{"formula": "KInO₂ (potassium indium oxide)", "sg": "#33", "xc": "PBEsol", "formation energy per atom [eV/atom]": -1.54}
{"formula": "HfW₂MoSi₄ (hafnium tungsten molybdenum silicide)", "sg": "#6", "xc": "TM", "remark": "doubtful: it includes the strain energy of another functional's geometry", "formation energy per atom [eV/atom]": -0.41}